DFT results

a-In–Ga–Zn–O with cation ratio In:Ga:Zn = 3:1:2, O vacancy holding one H (charge 0; as H on metal; the missing O was bonded to 3 In and 1 Ga; nearest metals In at 2.0 Å, Ga at 2.1 Å, In at 2.2 Å, In at 2.3 Å and Zn at 3.2 Å)
functional: HSE06 on r²SCAN geometries
remark: not checked against measurements; a learned potential made the glass; it may ionize in a larger cell; this form is never the stable one in HSE06
standard deviation of the whole ESR pattern from In, Ga and H hyperfine splittings: 329.5 mT
standard deviation of the whole ESR pattern from In, Ga and H hyperfine splittings (without the nucleus that adds most): 211.0 mT
participation ratio of the spin (as a share of a cell of about 170 atoms): 0.052

pyridine adsorbed on Mo(110), with half a layer of O in threefold hollows (2×1), coverage 0.89 per nm², intact
functional: r²SCAN+rVV10
shortest bond from adsorbate N to surface Mo: 2.34 Å
largest change in C-N bond length on adsorption: 0.020 Å
largest change in C-C bond length on adsorption: -0.011 Å

adsorbed CNH on Si-terminated Mo5Si3(110)
functional: rev-vdW-DF2
net Bader charge on the adsorbate: -0.66 e
work function change on adsorption (one adsorbate per 1.01 nm²): -0.37 eV
highest harmonic wavenumber of the adsorbate: 3396 cm-1

trigonal In3Pd2 [P-3m1, No. 164], DFT-r2SCAN optimised crystal structure
functional: HSE06 + Boltzmann transport with a constant relaxation time
remark: the same calculation in r2SCAN missed its lab check on Hall coefficients for a constant mean free path
ordinary weak-field Hall coefficient at 295 K (negative if electron-like) (field along a): 2.07 ×10⁻¹⁰ m³/C
ordinary weak-field Hall coefficient at 295 K (negative if electron-like) (field along c): 3.39 ×10⁻¹⁰ m³/C
ordinary weak-field Hall coefficient at 295 K (negative if electron-like) (averaged over directions): 2.51 ×10⁻¹⁰ m³/C

amorphous InGaZnO4 with a low mass density of 5.24 g cm⁻³, Zn atom (neighbours O at 1.84, 1.91 and 1.99 Å; nearest metal Ga at 2.73 Å; 2.75 Å from the defect) at an O vacancy (charge +2; the missing O was bonded to 2 Ga and 1 Zn; nearest metals Zn at 2.8 Å, Ga at 3.0 Å, Ga at 3.1 Å, Ga at 3.1 Å and Zn at 3.1 Å)
functional: DFT (r2SCAN)
remark: such values missed their lab check; a learned potential made the glass; includes a lasting rearrangement of the glass
quadrupole coupling C_Q of ⁶⁷Zn: 47.5 MHz
field-gradient asymmetry η: 0.72

alpha-Al2O3 [R-3c, No. 167], interstitial Cu atom (Cu_i), charge +2, spin 1/2, about Ci symmetry, nucleus: O with 4 Al at 1.84 to 2.00 Å, 4.61 Å from the atom with the most spin, mean of 4 alike
functional: DD-PBE0 on HSE06 geometries
isotropic ¹⁷O hyperfine coupling a: -0.90 MHz
axial ¹⁷O hyperfine coupling b (A∥ = a + 2b): -0.42 MHz
quadrupole coupling eQVzz/h of ¹⁷O: 2.43 MHz
net spin on the atom (in its Voronoi cell): 0.002 electrons

amorphous SiO2 with 1.4 free OH per nm², etch step (*O)SiF3 + HF(g) + H2O(g) → *OH + H2O(g) + SiF4(g) (HF breaking the last Si-O back bond, with H2O as the proton's relay; once the site has reacted with 2 HF), at the Si that starts bonded to F at 1.56, F at 1.57, F at 1.58 and O at 1.59 Å, whose 1.59 Å bond breaks, 1.45 nm² cell
functional: HSE06-D3(BJ)//r²SCAN+rVV10 with a ωB97M-V cluster correction
remark: not checked against measurements; a lower adsorbed state, with the proton already passed, may exist; one patch of a glass that a learned potential made; one site of one small amorphous model; the surface is metastable, as it has a lower form
co-adsorption energy of both molecules before reaction (negative if bound): -1.63 eV

adsorbed CCCCC on Co/Si-terminated CoSi(100)
functional: optB88-vdW//rev-vdW-DF2
remark: the same calculation in rev-vdW-DF2 missed its lab check
formation energy (against CH4(g) and H2(g)): 9.90 eV

isolated system of one neutral cobalt atom and one neutral niobium atom, lowest-energy state found, with respect to the isolated atoms
functional: scalar-relativistic CCSD(T)
remark: not checked against measurements
interaction energy (0.7 Å apart): 531.0 eV
interaction energy (0.8 Å apart): 292.7 eV
interaction energy (0.9 Å apart): 167.3 eV
interaction energy (1 Å apart): 98.02 eV
interaction energy (1.1 Å apart): 57.26 eV
interaction energy (1.4 Å apart): 8.605 eV

amorphous In-Zn mixed oxide with a molar In-to-Zn ratio of 2:1, O vacancy (charge +1; the missing O was bonded to 4 In; nearest metals In at 2.0 Å, In at 2.3 Å, In at 2.4 Å, In at 2.8 Å and Zn at 3.7 Å)
functional: DFT (r2SCAN)
remark: not checked against measurements; a learned potential made the glass; the structure isn't a minimum in HSE06; it may ionize in a larger cell; this form is never the stable one in HSE06
standard deviation of the whole ESR pattern from In, Ga and H hyperfine splittings: 399.2 mT
standard deviation of the whole ESR pattern from In, Ga and H hyperfine splittings (without the nucleus that adds most): 18.7 mT
participation ratio of the spin (as a share of a cell of about 170 atoms): 0.040

a shorted capacitor of polar (Pca21) HfO2 (001) between Al(111) electrodes, 8 cation planes thick, fcc Al strained to fit the film, abrupt single-domain model, polarization counted from cubic fluorite
functional: PBEsol on r²SCAN+rVV10 geometries
remark: the same calculation in HSE06 missed its lab check; the electrode is strained by up to 7.3%
electron barrier (interface that the polarization points away from): 1.53 eV
electron barrier (interface that the polarization points toward): 1.57 eV
hole barrier (interface that the polarization points away from): 2.84 eV
hole barrier (interface that the polarization points toward): 2.80 eV

gas-phase protolysis Pt(MeCp)(CH3)3 + HCOOH → Pt(HCOO)(CH3)3 + MeCpH, MeCpH: 1-methylcyclopentadiene
functional: ωB97X-D3(BJ)
activation entropy at 298 K and 1 bar (from separated reactants, singlet path): -189.5 J/(mol K)
zero-point contribution to the activation enthalpy (from separated reactants, singlet path): -8.6 kJ/mol

cubic diamond (C), C-C pair (C_i–C_i), global-minimum configuration found for each charge state
functional: hybrid DFT (HSE06)
lowest principal value of the elastic dipole (positive if it expands the crystal) (charge 0): 24.0 eV
middle principal value of the elastic dipole (positive if it expands the crystal) (charge 0): 57.8 eV
highest principal value of the elastic dipole (positive if it expands the crystal) (charge 0): 84.6 eV

diamond cubic Si [Fd-3m], Ag on Si's site next to interstitial H, net spin 2 μB at charge 0 and 1 μB at charge -1
functional: DFT (r2SCAN)
remark: the spin is unsure; this method missed its lab check
transition level above valence band (0/-1): 0.56 eV
transition level below conduction band (0/-1): 0.22 eV

isolated system of one neutral chlorine atom and one neutral osmium atom, collision: head-on, energy: CM frame, electronic state: lowest found
functional: scalar-relativistic MP2
remark: not checked against measurements
distance of closest approach (at 300 eV): 0.829 Å

rocksalt TiC, Ti-site Ag (Ag_Ti)
functional: RPBE
remark: not checked against measurements
relaxation volume: 3.8 Å³
slope of the formation energy with tensile biaxial strain in the (001) plane: -85 meV/%
slope of the formation energy with tensile strain under uniaxial stress along [100]: -34 meV/%